Crystal & Space group & System & Method & Remark & Result \\
\hline
Nb1 O6 Ta2 & P4$_{2}$/mnm & - & r²SCAN+D3(BJ) & - & ΔH$_{f}$ -2.8 eV per atom \\
Ag1 Cl6 Cs1 Sn1 & P312 & - & DFT-PBEsol & without LO-TO splitting & maximum zone-center phonon frequency (no LO-TO splitting) 289 cm⁻¹ \\
Au2Ag2Sn & C2/c & - & PET-MAD-S 1.6 (machine-learned potential) & - & ΔH$_{f}$ 0.0 eV per atom \\
Ir1 Mg1 Rh1 Ti1 & F$\bar{4}$3m & Ir$_\text{Mg}^{0}$, 32 atoms per supercell, pure elements as reference & DFT-PBEsol & - & formation energy E$_{f}$ 2.2 eV \\
La1 Sc5 Zn4(101) surface & P4/mmm & 6.5 Å thick & r²SCAN+SOC & - & workfunction 3.5 eV \\
S2 V1 & Cmce & two-dimensional crystal, 2 layers thick & r²SCAN+D3(BJ) & - & VBM depth below vacuum 5.9 eV \\
Ni5Al & P-62m & (10-10) surface, 3.7 Å film & HISS & - & net magnetic moment μ 0.7 Bohr magnetons per atom \\
Mg13 Mn1(110) surface & C2/m & 14.2 Å thick & DFT-PBEsol & not the ground state & net magnetic moment μ 0.2 Bohr magnetons per atom \\
Sc2TeSe & P4/mmm & - & DFT-r2SCAN & - & average volume per atom 23 Å3/atom \\
Y2TeSe & P4mm & neutral Y vacancy (next to 4 Se and 2 Te), 32-atom cell & OFR2 & - & density of states within about 0.4 eV of the Fermi energy 0.509 states/eV per atom \\
Ag4 Al3 Cu1 & P2/m & - & DFT-r2SCAN & - & calculated bandgap energy 0.0 eV \\
Fe2 S2 Tl1 & I4/mmm & H$_\text{i}^{0}$, periodic cell with 25 atoms & DFT-HSE06 & - & density of states within about 0.4 eV of the Fermi energy 0.291 states/eV per atom \\
Ag1 Mg7 Si4 & Cm & middle pair & r²SCAN+rVV10 & - & density of states within about 0.4 eV of the Fermi energy 0.266 states/eV per atom \\
Ge1 In1 O3(10$\bar{1}$0) surface & P$\bar{3}$1m & 9.2 Å thick & DFT-r2SCAN & - & electron affinity 4.1 eV \\
Ba4PoI4 & C2/m & S substituting for I (5-fold site), 1 in 12 & mBEEF & doubtful: it includes the strain energy of another functional's geometry & ΔE$_{sub}$ -1.4 eV \\
Sc4InGa3N8 & P3m1 & neutral N vacancy (site 7 of 8), 48-atom cell, from the pure elements & PET-OMat-S (machine-learned potential) & - & formation energy E$_{f}$ 2.4 eV \\
Co1 Pt4 & R$\bar{3}$m & - & DFT-PBEsol & - & net magnetic moment μ 0.5 Bohr magnetons per atom \\
Ta2W2S5Se3 & P3m1 & neutral Ta-on-W antisite (site 1 of 2), 36-atom cell & rev-vdW-DF2 & - & density of states within about 0.4 eV of the Fermi energy 0.453 states/eV per atom \\
Co2 Ni1 Si2 Ti1(010) surface & P2$_{1}$/m & 7.3 Å thick & DFT-r2SCAN & - & density of states within about 0.2 eV of the Fermi energy 0.668 states/eV per atom \\
As1 O8 V1 Y2 & I$\bar{4}$m2 & O$_\text{i}^{0}$, periodic cell with 36 atoms & DD-r²SCANH & - & calculated max. energy gap near E$_{F}$ 5.654 eV; calculated gap between the highest occupied and lowest unoccupied levels 5.654 eV \\
Te4 Ti5 & I4/m & Cr$_\text{Ti}$ (12-fold site), 1 out of 15 & DFT-PBEsol & - & ΔE$_{sub}$ 1.2 eV \\
Ni2 Ti3 W1 & P4/mmm & - & r²SCAN+rVV10 & - & density of states within about 0.2 eV of the Fermi energy 1.070 states/eV per atom \\
half-Heusler HfPtPb & F$\bar{4}$3m & - & vdW-DF-C09 & doubtful: it includes the strain energy of another functional's geometry & ΔH$_{f}$ -0.6 eV per atom \\
Y4Ag2InGa & R-3m & - & PET-OMAD-S (machine-learned potential) & without LO-TO splitting & maximum zone-center phonon frequency (no LO-TO splitting) 155 cm⁻¹ \\
HfTi3C2N2 & P4mm & (110) surface, 4.4 Å film & DFT-PBEsol & - & density of states within about 0.2 eV of the Fermi energy 0.347 states/eV per atom \\
Hf2 N6 Nb3 Ta1 & P3m1 & Zr$_\text{Hf}$ (site 1 of 2), 1 out of 8 & DFT-HSE06 & - & density of states within about 0.4 eV of the Fermi energy 0.184 states/eV per atom \\
In4PAs3 & Pmn21 & - & PET-MAD-S 1.6 (machine-learned potential) & - & bulk elastic modulus 58 GPa \\
In1 Pd4 Y5(101) surface & P4/mmm & 13.7 Å thick & DFT-HSE06 & - & calculated bandgap energy 0.0 eV \\
PtSbAs & P213 & neutral As-on-Pt antisite, 48-atom cell & DFT-HSE06 & - & calculated gap between the highest occupied and lowest unoccupied levels 0.000 eV \\
Ti2Ni3Si4 & Cmce & (110) surface, 4.7 Å film & BEEF-vdW & - & workfunction 4.9 eV \\
Cu1 Ga2 Ir2 Ni1 Ti2 & P$\bar{4}$m2 & - & r²SCAN+SOC & - & density of states within about 0.4 eV of the Fermi energy 0.687 states/eV per atom \\
Al2 Au1 Ti3(010) surface & Cmmm & 5.9 Å thick & DFT-r2SCAN & - & density of states within about 0.2 eV of the Fermi energy 1.286 states/eV per atom \\